Calculations on InGaSbAlAs4 [I-4, no. 82] with TM (remark: doubtful: it includes the strain energy of another functional's geometry) yield a ΔE_mix vs. I-4 InGa2AlAs4 and I-4 InSb2AlAs4 of 42.74 meV atom⁻¹.